Simulation summary

HfO₂(001) (monoclinic, clean surface), F atom (bonded to 2 Hf of the surface) of reacted F2 (split into 2 × F (on Hf)), coverage 0.95 per nm² | HSE06 ΔSCF on r2SCAN+rVV10 geometries (remark: its lab check passed, but had no case like this; the surface is metastable, as it has a lower form; other products may be lower) | binding energy E_b of the fluorine 1s level with respect to the vacuum level of the surface without adsorbates (calibrated to one measured line): 691.02 eV
AlN(0001) with 3/4 ML of F (1 ML = one per top-layer Al atom), surface F atom (bonded to Al; level with the adsorbate-free surface's top heavy atom; one of 5 alike) beside intact adsorbed AlCl3, coverage 1.00 per nm² | r2SCAN ΔSCF on r2SCAN+rVV10 geometries (remark: its lab check passed, but had no case like this; the slab has an unscreened polarization field; partly dissociated, with a bond stretched by over 18%; the slab's own field lowers the top's lines by roughly 0.55 eV against the substrate's; at best metastable, as a reacted form is lower; a bond of the surface opens) | binding energy E_b of the fluorine 1s level with respect to the vacuum level of the surface without adsorbates (calibrated to one measured line): 690.18 eV